Calculated properties

Compound & Symmetry & Method & Result \\
\hline
Ti6Nb5Pt & #71 & r2SCAN meta-GGA & unscreened Drude plasma energy 4.13 eV; lowest bare plasma energy over all polarisations 3.65 eV; lowest plasmon excitation energy 10.77 eV; negative of the ratio of the real to the imaginary part of the permittivity at 633 nm 0.27; opaque-surface solar absorptance α_sol 33 %; light transmittance τ_v of a 10 nm layer 21 % \\
Pd6CuSn2 & P42/mnm & r2SCAN meta-GGA & unscreened Drude plasma energy 5.25 eV; lowest bare plasma energy over all polarisations 4.98 eV; negative of the ratio of the real to the imaginary part of the permittivity at 633 nm 0.61; opaque-surface solar absorptance α_sol 33 %; light transmittance τ_v of a 10 nm layer 35 %; hyperbolic bandwidth 0.00 eV \\
Sr2Mg2Cu & #15 & r2SCAN meta-GGA & unscreened Drude plasma energy 3.37 eV; lowest bare plasma energy over all polarisations 2.73 eV; lowest plasmon excitation energy 9.18 eV; negative of the ratio of the real to the imaginary part of the permittivity at 633 nm 1.1; opaque-surface solar absorptance α_sol 29 %; light transmittance τ_v of a 10 nm layer 43 % \\
Ca6MgNi & #166 & r2SCAN meta-GGA & unscreened Drude plasma energy 3.08 eV; lowest bare plasma energy over all polarisations 2.98 eV; lowest plasmon excitation energy 8.88 eV; negative of the ratio of the real to the imaginary part of the permittivity at 633 nm 1.9; opaque-surface solar absorptance α_sol 25 %; light transmittance τ_v of a 10 nm layer 58 % \\
HfNbMnCo & #216 & r2SCAN meta-GGA & unscreened Drude plasma energy 3.76 eV; lowest plasmon excitation energy 19.73 eV; opaque-surface solar absorptance α_sol 43 %; light transmittance τ_v of a 10 nm layer 17 %; ⟨ε_2^inter⟩ (800–2500 nm) 28 \\
LaIrSb & #189 & r2SCAN meta-GGA & unscreened Drude plasma energy 2.02 eV; lowest bare plasma energy over all polarisations 1.69 eV; lowest plasmon excitation energy 14.09 eV; opaque-surface solar absorptance α_sol 52 %; light transmittance τ_v of a 10 nm layer 24 %; hyperbolic bandwidth 0.00 eV \\
Ca3LaAl8 & #156 & r2SCAN meta-GGA & unscreened Drude plasma energy 3.78 eV; lowest plasmon excitation energy 13.15 eV; negative of the ratio of the real to the imaginary part of the permittivity at 633 nm 0.24; opaque-surface solar absorptance α_sol 34 %; light transmittance τ_v of a 10 nm layer 21 %; hyperbolic bandwidth 0.00 eV \\
WPt5 & #189 & r2SCAN meta-GGA & unscreened Drude plasma energy 4.21 eV; lowest bare plasma energy over all polarisations 3.50 eV; negative of the ratio of the real to the imaginary part of the permittivity at 633 nm 0.00; opaque-surface solar absorptance α_sol 34 %; light transmittance τ_v of a 10 nm layer 13 %; hyperbolic bandwidth 0.00 eV \\
Y2Au2Pb & #136 & r2SCAN meta-GGA & unscreened Drude plasma energy 3.09 eV; lowest bare plasma energy over all polarisations 2.70 eV; lowest plasmon excitation energy 12.72 eV; negative of the ratio of the real to the imaginary part of the permittivity at 633 nm 0.27; opaque-surface solar absorptance α_sol 35 %; light transmittance τ_v of a 10 nm layer 21 % \\
NbV4Mo3 & Pmmm & r2SCAN meta-GGA & unscreened Drude plasma energy 6.68 eV; lowest bare plasma energy over all polarisations 6.01 eV; lowest plasmon excitation energy 11.16 eV; negative of the ratio of the real to the imaginary part of the permittivity at 633 nm 0.02; opaque-surface solar absorptance α_sol 33 %; light transmittance τ_v of a 10 nm layer 15 % \\
Ir5Ga2Si & #55 & r2SCAN meta-GGA & unscreened Drude plasma energy 3.11 eV; lowest bare plasma energy over all polarisations 2.37 eV; opaque-surface solar absorptance α_sol 43 %; light transmittance τ_v of a 10 nm layer 15 %; hyperbolic bandwidth 0.00 eV; ⟨ε_2^inter⟩ (800–2500 nm) 34 \\
La4AsPSe2 & #10 & r2SCAN+rVV10 & unscreened Drude plasma energy 4.05 eV; lowest bare plasma energy over all polarisations 3.90 eV; lowest plasmon excitation energy 1.50 eV; optical transparency window width ΔE above the plasmon 0.55 eV; opaque-surface solar absorptance α_sol 59 %; light transmittance τ_v of a 10 nm layer 70 % \\
Ni12SnSb3 & P4/mmm & r2SCAN meta-GGA & unscreened Drude plasma energy 3.37 eV; lowest bare plasma energy over all polarisations 3.03 eV; lowest plasmon excitation energy 16.70 eV; negative of the ratio of the real to the imaginary part of the permittivity at 633 nm 0.55; opaque-surface solar absorptance α_sol 39 %; light transmittance τ_v of a 10 nm layer 28 % \\
Au2InGa3 & #115 & r2SCAN meta-GGA & unscreened Drude plasma energy 7.35 eV; lowest plasmon excitation energy 13.62 eV; negative of the ratio of the real to the imaginary part of the permittivity at 633 nm 0.19; opaque-surface solar absorptance α_sol 25 %; light transmittance τ_v of a 10 nm layer 13 %; hyperbolic bandwidth 0.00 eV \\
Cu3TiTe2Se2 & #35 & r2SCAN meta-GGA & unscreened Drude plasma energy 2.12 eV; lowest bare plasma energy over all polarisations 1.28 eV; lowest plasmon excitation energy 16.33 eV; opaque-surface solar absorptance α_sol 69 %; light transmittance τ_v of a 10 nm layer 46 %; hyperbolic bandwidth 0.47 eV \\
Y8CP3S4 & R-3m & r2SCAN meta-GGA & unscreened Drude plasma energy 4.34 eV; lowest bare plasma energy over all polarisations 4.11 eV; lowest plasmon excitation energy 1.58 eV; optical transparency window width ΔE above the plasmon 0.00 eV; opaque-surface solar absorptance α_sol 58 %; light transmittance τ_v of a 10 nm layer 65 % \\